{"compound": "CH3N(CH)CHCH(O)N(CH3)CH3 adsorbed on Co(0001)", "method": "optB88-vdW//rev-vdW-DF2", "remark": "the same calculation in rev-vdW-DF2 missed its lab check", "formation energy referenced to gas-phase CH₄, NH₃, H₂O and H₂ [eV]": 5.89}
{"compound": "gaseous Si(tBu)Cl3", "system": "name: (tert-butyl)trichlorosilane", "method": "ωB97M-V//ωB97X-D3(BJ)", "energy change of the cation on relaxation from the neutral geometry [eV]": -0.89}
{"compound": "monoclinic gallia", "system": "C–C complex (C_O–C_O), in its lowest form at each charge", "method": "r2SCAN meta-GGA", "remark": "its two charges lie on unlike sites or axes; not checked against measurements", "transition level ε(+1/−1) measured from the VBM [eV]": 2.07, "pressure dependence of the (+1/-1) level above E_V, d(E_T − E_V)/dP [meV/GPa]": 5, "shift per unit pressure of the (+1/-1) trap depth measured from the conduction band edge, E_C − E_T [meV/GPa]": 40}
{"compound": "low-density amorphous structure of InGaZnO₄ at 5.24 grams per cubic centimetre", "system": "O atom (bonded to 2 Ga and 2 Zn; 3.13 Å from the defect) at an O vacancy (charge 0; the missing O was bonded to 2 Ga and 1 Zn; nearest metals Ga at 1.7 Å, Ga at 1.8 Å, Zn at 1.9 Å, Zn at 2.9 Å and Zn at 3.6 Å)", "method": "LAK on r²SCAN geometries", "remark": "such values missed their lab check; a learned potential made the glass; the sign means little, as η is near 1", "¹⁷O NMR quadrupolar coupling parameter C_Q [MHz]": -2.04}
{"compound": "WS₂ with 4 layers in the bottom-to-top sequence AbA, CaC, AcA, CbC", "system": "sites lettered from the bottom, anions in capitals", "method": "rev-vdW-DF2 with spin-orbit coupling", "remark": "not checked against measurements", "average electrostatic potential at the atoms of layer 2 relative to those of layer 1 (layers numbered from the bottom) [mV]": 67.7, "average electrostatic potential at the atoms of layer 3 relative to those of layer 2 (layers numbered from the bottom) [mV]": 0.0, "average electrostatic potential at the atoms of layer 4 relative to those of layer 3 (layers numbered from the bottom) [mV]": -67.7}
{"compound": "single-atom O adsorbate on the Ru(101̄5) facet", "method": "rev-vdW-DF2", "remark": "this method missed its lab check", "formation energy w.r.t. H₂O(g) + H₂(g) [eV]": -0.78}
{"compound": "amorphous indium gallium zinc oxide with an atomic ratio of In:Ga:Zn = 2:1:3", "system": "O atom (neighbours Zn at 1.96 Å (which has 4 O), Zn at 1.98 Å (4 O), In at 2.08 Å (5 O), In at 2.51 Å (6 O)), defect-free, quenched sample 2", "method": "HSE06 ΔSCF on r²SCAN geometries", "remark": "not checked against measurements; a learned potential made the glass", "O 1s XPS binding energy shift vs. the mean over O atoms in the defect-free film [eV]": -0.19}
{"compound": "adsorbate-free (111) surface of CoSi₂ with Si/Co/Si as its top three atomic layers", "system": "surface Co atom (bonded to H and 7 Si; 0.5 Å below the adsorbate-free surface's top heavy atom) beside reacted SiH3(NEt2) (split into C4H12NSi (on Co and Si) and H (on Co and Si)), coverage 0.91 per nm²", "method": "PBEsol ΔSCF on r²SCAN+rVV10 geometries", "remark": "its lab check passed, but had no case like this; its calibration, in a metal, may not carry over; other products may be lower", "Co 2p3/2 core-level binding energy relative to E_F (calibrated against one experimental peak) [eV]": 778.51}